A two-dimensional (2D) nanosheet of SiTeZr (uniaxial ε = +3% along the shortest lattice translation) was studied in LAK (remark: doubtful), where its vacuum work function equals 4.83 eV.
Within SOGGA, a sheet of GeSeTe (+1% biaxial strain in its plane) (remark: doubtful) is found to have a vacuum work function of 5.06 eV.
Within mBEEF, a two-dimensional (2D) nanosheet of Nb2S3Te (uniaxial ε = +1.6% along the shortest lattice translation) (remark: doubtful) is found to have a vacuum work function of 6.13 eV.
Within DFT (LDA), a two-dimensional (2D) nanosheet of SSeTa (uniaxial ε = +3% along the shortest lattice translation) (remark: doubtful) is found to have a vacuum work function of 5.95 eV.
Within hybrid DFT (HSE06), a two-dimensional (2D) nanosheet of HfS6TaZr (remark: doubtful) is found to have a vacuum work function of 5.24 eV.
Within WC, a sheet of NbWTe4 (+0.5% uniaxial strain in its plane, at right angles to a shortest lattice vector) is found to have a vacuum work function of 5.04 eV.
A sheet of HfZrS2Te2 (+0.5% uniaxial strain in its plane, at right angles to a shortest lattice vector) was studied in HSEsol, where its vacuum work function equals 5.08 eV.
Within TASK, a two-dimensional (2D) nanosheet of Re2S2SeTe (in the unit cell of W2S2SeTe) (remark: doubtful) is found to have a vacuum work function of 4.76 eV.